{"compound": "LaPd6Bi", "space_group": "#123", "system": "Sn_Bi defect, 1 of 4 replaced", "method": "r²SCAN", "substitutional energy [eV]": -1.02}
{"compound": "X1-lanthanum monosilicate", "system": "Ba_La defect (7-fold site), 1 of 8 replaced", "method": "AM05", "remark": "doubtful: it includes the strain energy of another functional's geometry", "substitutional energy [eV]": 4.28}
{"compound": "Ti5Ta3C4", "space_group": "#8", "system": "Si_C defect (next to 2 Ta and 4 Ti), 1 of 8 replaced", "method": "r2SCAN+SOC", "remark": "doubtful: it includes the strain energy of another functional's geometry", "substitutional energy [eV]": 3.55}
{"compound": "BeZn3Te4", "space_group": "P-43m", "system": "Cd substituting for Zn, 1 in 12", "method": "GGA-PBEsol", "substitutional energy [eV]": 0.16}
{"compound": "paramontroseite VO2", "space_group": "Pnma", "system": "Ca substituting for V, 1 in 8", "method": "SOGGA", "remark": "doubtful: it includes the strain energy of another functional's geometry", "substitutional energy [eV]": -0.42}
{"compound": "ordered ZnSiP1.5As0.5", "space_group": "#5", "system": "Sb_As defect, 1 of 4 replaced", "method": "r²SCAN", "substitutional energy [eV]": 0.98}
{"compound": "ordered Ge3.5Si3.5C", "space_group": "#1", "system": "N_C defect (next to 4 Si), 1 of 4 replaced", "method": "GGA-PBEsol", "substitutional energy [eV]": -1.64}
{"compound": "CoNb3S6", "space_group": "#182", "system": "Sn_Nb defect (site 1 of 2), 1 of 12 replaced", "method": "HSE", "remark": "doubtful: it includes the strain energy of another functional's geometry", "substitutional energy [eV]": 5.69}
{"compound": "SrGe2P2", "space_group": "#166", "system": "C_P defect, 1 of 14 replaced", "method": "rVV10", "substitutional energy [eV]": 2.58}
{"compound": "TaN", "space_group": "P-62m", "system": "Na substituting for Ta (6-fold site), 1 in 18", "method": "PET-OMat-S (machine-learned potential)", "substitutional energy [eV]": 2.50}
{"compound": "Pd2Cu13", "space_group": "#2", "system": "Pt_Pd defect, 1 of 4 replaced", "method": "HSE", "substitutional energy [eV]": -0.12}
{"compound": "FeSi-type RuSi", "space_group": "P213", "system": "Mn substituting for Si, 1 in 16", "method": "BEEF-vdW", "substitutional energy [eV]": 1.56}